When the LaPdBi2 (100) surface [#129] (d_slab = 9.3 Å) is calculated with BLYP, the density of states within about 0.2 eV of the Fermi level is 0.624 states/eV per atom.
We ran WC on the ScAuGa (11-20) surface [#194] (d_slab = 8.8 Å) and found that its density of states within about 0.2 eV of the Fermi level is 0.678 states/eV per atom.
We ran r²SCAN+SOC on the Zr2ZnAl (100) surface [#139] (d_slab = 6.4 Å) and found that its density of states within about 0.2 eV of the Fermi level is 0.954 states/eV per atom.
We ran HSE06 on the La5IrGa2 (100) surface [#55] (d_slab = 11.9 Å) and found that its density of states within about 0.2 eV of the Fermi level is 0.762 states/eV per atom.
We ran PBEsol on the Pt2NiCuAl6 (11-20) surface [#156] (d_slab = 6.2 Å) and found that its density of states within about 0.2 eV of the Fermi level is 0.406 states/eV per atom.
We ran PBEsol on the (100) surface of Rh5Cu [C2/m] (11.9 Å film) and found that its density of states within about 0.2 eV of the Fermi level is 1.724 states/eV per atom.
When the Ag2Cu5 (101) surface [#139] (d_slab = 8.2 Å) is calculated with PBEsol, the density of states within about 0.2 eV of the Fermi level is 0.318 states/eV per atom.
We ran LDA on a (100) film of TiPd (about 11 Å thick, with Ni for the outermost Pd) and found that its density of states within about 0.2 eV of the Fermi level is 1.326 states/eV per atom.
When the NbW4 (100) surface [#12] (d_slab = 6.5 Å) is calculated with r2SCAN, the density of states within about 0.2 eV of the Fermi level is 1.002 states/eV per atom.
We ran HSE03 on the β-tungsten (110) surface (d_slab = 4.4 Å) and found that its density of states within about 0.2 eV of the Fermi level is 0.826 states/eV per atom.
When the VFeGa (110) surface [#107] (d_slab = 6.0 Å) is calculated with r²SCAN+rVV10, the density of states within about 0.2 eV of the Fermi level is 1.058 states/eV per atom.
When the MnPdNiGa (100) surface [#119] (d_slab = 3.8 Å) is calculated with r2SCAN, the density of states within about 0.2 eV of the Fermi level is 0.487 states/eV per atom and the largest spin moment on one atom is 4.277 μB.
We ran PBEsol on the Ti5Mo (110) surface [#2] (d_slab = 10.5 Å) and found that its density of states within about 0.2 eV of the Fermi level is 1.530 states/eV per atom.
We ran rev-vdW-DF2 on the orthorhombic nickel germanide (001) surface (d_slab = 11.5 Å) and found that its density of states within about 0.2 eV of the Fermi level is 0.463 states/eV per atom.
When the Y2ScAu (100) surface [#44] (d_slab = 10.7 Å) is calculated with PBEsol, the density of states within about 0.2 eV of the Fermi level is 1.208 states/eV per atom.
We ran r2SCAN on a thin (110)-oriented layer of TiMo2 (roughly 11 Å in thickness, outermost Ti sites occupied by Nb) (remark: doubtful) and found that its density of states within about 0.2 eV of the Fermi level is 0.723 states/eV per atom.
When HgSb2 [I41/amd] is calculated with PBEsol (remark: doubtful), the density of states within about 0.2 eV of the Fermi level is 0.399 states/eV per atom.
We ran PBEsol on the CuSnSb2 (110) surface [#122] (d_slab = 6.5 Å) (remark: doubtful) and found that its density of states within about 0.2 eV of the Fermi level is 0.596 states/eV per atom.
When the (010) surface of In2Te [Cmcm] (12.9 Å film) is calculated with PBEsol, the density of states within about 0.2 eV of the Fermi level is 0.358 states/eV per atom.
We ran r2SCAN on a (010) film of BaIr2Sn2 (about 12 Å thick (on the ordered crystal's own axes), with Si for the outermost Sn) and found that its density of states within about 0.2 eV of the Fermi level is 0.448 states/eV per atom.
We ran TM on TiRh2Si [I4/mmm] and found that its density of states within about 0.2 eV of the Fermi level is 0.447 states/eV per atom and its mean Fermi velocity is 2.750 10⁵ m/s.
When the (0001) surface of PtAg [R-3m] (9.4 Å film) is calculated with PBEsol, the density of states within about 0.2 eV of the Fermi level is 0.827 states/eV per atom.
When the (001) surface of AgAl [P21/m] (6.6 Å film) is calculated with PBEsol (remark: doubtful), the density of states within about 0.2 eV of the Fermi level is 0.260 states/eV per atom.
When the Ti2RuAu (110) surface [#123] (d_slab = 10.7 Å) is calculated with HSE12s+SOC (remark: doubtful), the density of states within about 0.2 eV of the Fermi level is 0.701 states/eV per atom.
When the Pt6Pd5Ga (001) surface [#71] (d_slab = 5.8 Å) is calculated with LDA, the density of states within about 0.2 eV of the Fermi level is 1.418 states/eV per atom.
We ran PBEsol on the (10-10) surface of ZrNi2Sn [P63/mmc] (3.7 Å film) and found that its density of states within about 0.2 eV of the Fermi level is 0.817 states/eV per atom.
We ran PBEsol on the Ir4Ni (10-11) surface [#166] (d_slab = 7.0 Å) and found that its density of states within about 0.2 eV of the Fermi level is 1.462 states/eV per atom.
When the Ta2WMo8 (100) surface [#12] (d_slab = 15.5 Å) is calculated with PBEsol, the density of states within about 0.2 eV of the Fermi level is 0.700 states/eV per atom.
We ran r2SCAN on the Mg3Si2 (100) surface [#96] (d_slab = 7.8 Å) and found that its density of states within about 0.2 eV of the Fermi level is 0.185 states/eV per atom.
We ran r2SCAN on the Ca2RhN2 (001) surface [#139] (d_slab = 6.1 Å) and found that its density of states within about 0.2 eV of the Fermi level is 0.850 states/eV per atom.
We ran HSE06 on TiNb2Mo6 [#2] and found that its density of states within about 0.2 eV of the Fermi level is 0.507 states/eV per atom.
We ran r2SCAN on the Fe2Ge (10-10) surface [#189] (d_slab = 17.1 Å) and found that its density of states within about 0.2 eV of the Fermi level is 0.513 states/eV per atom, its spin polarisation near the Fermi level is -44.68 % and its largest spin moment on one atom is 2.909 μB.